{"compound": "(2×1) Ge(100) with one hydrogen atom chemisorbed on each atom of the surface dimers", "system": "etch step (*Ge)2(*GeH)GeBr + HF(g) → (*Ge)2GeBrF + *GeH2 (HF breaking the Ge-Ge dimer bond), lateral cell size: 1.28 nm²", "method": "r²SCAN+rVV10", "change in the cell's outward dipole (at the transition state, from the surface before the step) [e Å]": -0.02, "Hirshfeld charge of the reacting F atom (at the transition state) [e]": -0.15, "Hirshfeld charge of the reacting H atom (at the transition state) [e]": 0.07, "change in the cell's outward dipole (with the products adsorbed, from the surface before the step) [e Å]": -0.02}